## adsorbate-free W(110), O atom (in C5O5W; bonded to C, and to W of the surface) of reacted W(CO)6 (split into C5O5W (on W) and CO (on W)), 0.88 nm⁻² coverage
r2SCAN+rVV10 results
remark: other products may be lower
d_O-C: 1.29 Å
distance from adsorbate O to the bonded surface W atom: 2.08 Å
height along the surface normal, measured from the adsorbate-free slab's topmost heavy atom: 2.1 Å

## amorphous HfO2 with a surface OH density of 6.7 nm⁻², O atom (bonded to C and Si, and to Hf of the surface) of intact adsorbed SiMe3(OEt), 0.84 nm⁻² coverage
r2SCAN+rVV10 results
remark: one small patch, and a learned potential made the glass
d_O-C: 1.45 Å
d_O-Si: 1.70 Å
distance from adsorbate O to the bonded surface Hf atom: 2.42 Å
height along the surface normal, measured from the adsorbate-free slab's topmost heavy atom: -1.2 Å

## O(2×2)/Ru(0001) surface with hcp-site O at 1/4 ML coverage, O atom (in C9H9O3Ru; bonded to C, and to Ru of the surface; one of 2 alike) of the adsorbed product of the step Ru(dmbd)(CO)3 → C9H9O3Ru* + H* (Ru(dmbd)(CO)3 dissociates at a C-H bond of one of the diene's methyls; dmbd = 2,3-dimethylbutadiene), 0.99 nm⁻² coverage
r2SCAN+rVV10 results
remark: the product may have lower forms
d_O-C: 1.25 Å
distance from adsorbate O to the bonded surface Ru atom: 2.11 Å
height along the surface normal, measured from the adsorbate-free slab's topmost heavy atom: 0.8 Å

## bare α-Al2O3(0001), O atom (bonded to C, and to Al of the surface; one of 3 alike) of intact adsorbed W(CO)6, coverage 0.73 per nm²
r2SCAN+rVV10 results
d_O-C: 1.15 Å
distance from adsorbate O to the bonded surface Al atom: 2.11 Å
height along the surface normal, measured from the adsorbate-free slab's topmost heavy atom: 2.2 Å

## NH2- and NH-covered beta-phase Si3N4(0001) (6.0 and 6.0 per nm², respectively), O atom (in C5H7O2, which has no bond to the surface; bonded to C; accepting 3 H bonds from N; one of 2 alike) of reacted acetylacetone (enol) (split into C5H7O2 (with no bond to the surface) and H (on N)), 0.67 nm⁻² coverage
r2SCAN+rVV10 results
remark: other products may be lower
d_O-C: 1.26 Å
shortest d(H···A) of the accepted N–H···A hydrogen bonds: 1.70 Å
height along the surface normal, measured from the adsorbate-free slab's topmost heavy atom: 1.5 Å

## bare amorphous InGaZnO4, O atom (bonded to C, and to Zn of the surface) of intact adsorbed Mo(CO)6, coverage 0.86 per nm²
r2SCAN+rVV10 results
remark: one small patch, and a learned potential made the glass
d_O-C: 1.16 Å
distance from adsorbate O to the bonded surface Zn atom: 2.25 Å
height along the surface normal, measured from the adsorbate-free slab's topmost heavy atom: 0.4 Å

## Ir(111) with a quarter monolayer of O adsorbed at fcc hollows in a (2×2) pattern, O atom (in C6H5CoO; bonded to C, and to Ir of the surface) of reacted CoCp(CO)2 (split into C6H5CoO (on Ir) and CO (on Ir)), 0.98 nm⁻² coverage
r2SCAN+rVV10 results
remark: other products may be lower
d_O-C: 1.24 Å
distance from adsorbate O to the bonded surface Ir atom: 2.20 Å
height along the surface normal, measured from the adsorbate-free slab's topmost heavy atom: 0.9 Å

## amorphous SiO2 with 4.1 OH per nm², O atom (in C4H11O3Si; bonded to C and Si; accepting an H bond from O) of the adsorbed product of the step O-Si(OEt)3* + H2O → O-Si(OH)(OEt)2* + EtOH (earlier: Si(OEt)4 binds at O-H and loses OEt as EtOH), coverage 0.69 per nm²
r2SCAN+rVV10 results
remark: one small patch, and a learned potential made the glass; the surface is metastable, as it has a lower form; the product may have lower forms
d_O-C: 1.45 Å
d_O-Si: 1.64 Å
d(H···A) of the H-bond accepted from O: 1.68 Å
height along the surface normal, measured from the adsorbate-free slab's topmost heavy atom: 0.2 Å